Computed values

## GdSI (Pmmn, no. 59), (001) face
r²SCAN+rVV10 results
E_vac − E_VBM: 6.95 eV